DFT results

HSE06 predicts that monoclinic Nb$_3$CN$_2$ in P2$_1$ has a calculated bandgap of 0.00 eV.
PBEsol gives S substituting for O (site 1 of 2) in Ba2SrO3 in Fddd (1 in 12) a substitution energy E$_{sub}$ of 1.63 eV.
HSE06+D3(BJ) predicts that a neutral Te-on-Se antisite (site 4 of 6) in monoclinic Hf$_4$SSe$_6$Te in Cm (36-atom cell) has a calculated largest E$_g$ near the Fermi energy of 0.687 eV and a calculated gap between the highest occupied and lowest unoccupied levels of 0.687 eV.
r²SCAN gives the neutral Te self-interstitial in monoclinic Cd$_7$ZnSe$_5$Te$_3$ in Pm (32-atom cell, from the pure elements) a defect formation energy of 2.02 eV.
PBEsol gives a substitutional Se impurity at the S site (site 3 of 4) in triclinic MgMo$_3$S$_4$ in P-1 (1 in 16) a calculated largest E$_g$ near the Fermi energy of 0.977 eV and a calculated gap between the highest occupied and lowest unoccupied levels of 0.977 eV.
HSE06 gives a (010) film of TlCdSb (about 10 Å thick) (remark: doubtful: this k-mesh is coarse for a metal) an electron affinity (EA) of 3.66 eV.
HSE06 gives tetragonal Sc$_4$FeRh$_3$ (100) in I4/mmm (6.7 Å film) a magnetization M of 0.19 Bohr magnetons per atom.
HSE06 predicts that tetragonal Mn$_2$Hg$_5$ (100) in P4/mbm (14.6 Å film) (remark: doubtful: it includes the strain energy of another functional's geometry) has a surface formation energy of 0.45 J/m².
r²SCAN gives a substitutional Ge impurity at the O site (next to 2 V) in cubic hafnium vanadate in Pa-3 (1 in 28) a total magnetic moment per cell of 2 μB.
SOGGA gives Pd2Co2Ni2Si2Ge in Pm a density of electronic states g(E) within roughly 0.4 eV on either side of the Fermi level of 0.818 states/eV per atom and a ΔE$_{mix}$ vs. Amm2 Pd$_2$Co$_2$Ni$_2$Ge$_3$ and Amm2 Pd$_2$Co$_2$Ni$_2$Si$_3$ of -12.51 meV/atom.
HSE12 gives tetragonal FeBi$_2$ (101) in I4/mcm (8.7 Å film) a density of electronic states g(E) within roughly 0.2 eV on either side of the Fermi level of 0.321 states/eV per atom and a spin polarisation near the Fermi level of 15.52 %.
PBEsol predicts that a substitutional Ni impurity at the vanadium site in orthorhombic MgVO$_3$ in Cmcm (1 in 6) (remark: doubtful: the moment doesn't fit the electron count, so bands are partly filled on this k-mesh) has a calculated largest E$_g$ near the Fermi energy of 0.338 eV and a calculated gap between the highest occupied and lowest unoccupied levels of 0.000 eV.
r2SCAN+SOC gives La2BiO2 in I4/mmm a density of electronic states g(E) within roughly 0.4 eV on either side of the Fermi level of 0.169 states/eV per atom.
r²SCAN gives tetragonal YFe$_4$Sn$_6$ (001) in I-42m (4.7 Å film) a magnetization M of 1.17 Bohr magnetons per atom.
r²SCAN gives the (001) surface of MnCo4Ge6 in I-42m (12.8 Å film) a magnetization M of 0.47 Bohr magnetons per atom.
r2SCAN+D3(BJ) predicts that trigonal Ru$_3$RhPt$_2$ (11-20) in P3m1 (5.4 Å film) has a surface formation energy of 3.37 J/m².
PBEsol+SOC predicts that a substitutional Mo impurity at the Te site in trigonal InSiTe$_3$ in P-31m (1 in 18) (remark: doubtful: the moment doesn't fit the electron count, so bands are partly filled on this k-mesh) has a total magnetic moment per cell of 2.2 μB, a largest local magnetic moment (spin contribution) of 1.550 μB and a maximum absolute local orbital moment of 0.016 μB.
HSE06 predicts that tetragonal LaCdInGaAl$_4$ in P4mm has a calculated bandgap of 0.00 eV.
r²SCAN gives monoclinic Au$_3$Ag$_2$Sn$_2$ (110) in C2/m (7.6 Å film) (remark: doubtful: the cells may differ in a second way, such as a distortion that only some of them made, so their differences needn't come from the stated change) a work function φ of 4.45 eV.
HSE06 predicts that cubic NaHgPbSb in F-43m has a calculated gap between the highest occupied and lowest unoccupied levels of 0.067 eV.
r²SCAN predicts that a substitutional Re impurity at the Mn site in tetragonal Mn$_2$Al in I4/mmm (1 in 18) has a substitution energy E$_{sub}$ of -0.20 eV.
HSE06 predicts that a substitutional Cl impurity at the S site (2-fold site) in monoclinic In$_5$As$_3$S$_3$ in Pm (1 in 9) has a calculated largest E$_g$ near the Fermi energy of 0.746 eV and a calculated gap between the highest occupied and lowest unoccupied levels of 0.000 eV.
PBEsol predicts that a substitutional Cu impurity at the Ru site in tetragonal MoRu$_4$Al$_3$ in I4/mmm (1 in 16) has a density of electronic states g(E) within roughly 0.4 eV on either side of the Fermi level of 0.371 states/eV per atom.
HSE06 gives orthorhombic LaAuS$_2$ in Pbcm a calculated largest E$_g$ near the Fermi energy of 2.052 eV and a calculated gap between the highest occupied and lowest unoccupied levels of 2.052 eV.
DD-RSH-CAM gives rhombohedral TlLaIn$_2$Cl$_6$ in R3 a calculated bandgap of 5.00 eV.
r²SCAN gives trigonal LuAgSn in P31m a length of lattice vector a of 7.278 Å and a unit-cell parameter c of 4.417 Å.
PBEsol gives tetragonal Ni$_3$AgAl$_4$ (110) in P4/mmm (8.1 Å film) (remark: doubtful) a density of electronic states g(E) within roughly 0.2 eV on either side of the Fermi level of 0.504 states/eV per atom.
PBEsol predicts that trigonal MgCd$_2$Se$_2$Te (11-20) in P3m1 (4.4 Å film) has a surface formation energy of 0.29 J/m².
MACE-MPA-0 (machine-learned potential) gives the (110) surface of Sr2SnO4 in Cmce (10.4 Å film) a surface formation energy of 1.14 J/m².
r²SCAN predicts that neutral H in an interstitial position in monoclinic MgAgF$_4$ in P2$_1$/c (24-atom cell, from the pure elements) (remark: doubtful: it includes the strain energy of another functional's geometry) has a defect formation energy of -1.63 eV.
PBEsol gives a neutral missing In atom in orthorhombic Ba$_5$Pt$_2$In in Fmmm (32-atom cell) a density of electronic states g(E) within roughly 0.4 eV on either side of the Fermi level of 0.817 states/eV per atom.
r2SCAN+SOC gives orthorhombic Ag$_2$TlAsS$_4$ (010) in I222 (13.6 Å film) (remark: doubtful: it includes the strain energy of another functional's geometry) a surface formation energy of 0.19 J/m².